DFT results

Formula	Space group	Case	Theory	E_form [eV per atom]	measured
tau-boride Zr2Ni21B6	-	-	r2SCAN	-0.36	-
LiAlZrO4	Imma	-	r2SCAN	-3.14	-
cubic Ca8N5	No. 216	-	r²SCAN+rVV10	-0.94	-
tetragonal TaO2	No. 88	no spin	HSE06	-2.70	-
cubic Ca6SnO8	No. 225	-	r2SCAN	-2.98	-
trigonal Sr6N3Cl2F	No. 164	-	HSE06	-1.61	-
Tl5CeS4	C2/m	-	r2SCAN	-0.94	-
orthorhombic Y20Si11Sb	No. 38	-	r2SCAN	-0.81	-
monoclinic RbAuI3	No. 12	-	r²SCAN+rVV10	-0.75	-
GaS	R-3m	-	r²SCAN+rVV10	-0.77	GaS (hexagonal, P63/mmc): formation enthalpy = -209.2 kJ/mol (298 K)
tetragonal LiSc4Pt3	No. 139	-	r2SCAN	-1.08	-
orthorhombic CrO3	No. 40	-	r2SCAN	-1.64	formation enthalpy = -589.5 kJ/mol (298.15 K)